DFT results

amorphous Se70Ge30 by r2SCAN with HSE06's shift (remark: a learned potential made the glass) => refractive index at a wavelength of 1550 nm 2.399
amorphous Al39Ca37Si24 oxynitride with 17% N by r2SCAN meta-GGA (remark: a learned potential made the glass) => total dielectric constant (electronic + ionic) 9.71
amorphous (TiO2)0.726(La2O3)0.146(Nb2O5)0.07(Al2O3)0.057 by r2SCAN meta-GGA (remark: a learned potential made the glass) => total dielectric constant (electronic + ionic) 24.2
amorphous (HfO2)0.57(BaO)0.43 by r2SCAN meta-GGA (remark: a learned potential made the glass) => total dielectric constant (electronic + ionic) 15.5
amorphous Si65C29N6 (density 2.291 g/cm³) by r2SCAN+rVV10 (remark: a learned potential made the glass) => E 136 GPa, avg. bond length 2.069 Å, formation energy E_f 0.212 eV atom⁻¹, pressure (p) -6.9 GPa
amorphous As37Se47S16 (at.%) by r2SCAN with HSE06's shift (remark: a learned potential made the glass) => refractive index at a wavelength of 1550 nm 2.778
amorphous (HfO2)0.601(TiO2)0.259(SiO2)0.104(Ta2O5)0.036 by r2SCAN meta-GGA (remark: a learned potential made the glass) => total dielectric constant (electronic + ionic) 19.3
amorphous (SiO2)0.562(Al2O3)0.25(TiO2)0.187 by r2SCAN meta-GGA (remark: a learned potential made the glass) => total dielectric constant (electronic + ionic) 6.35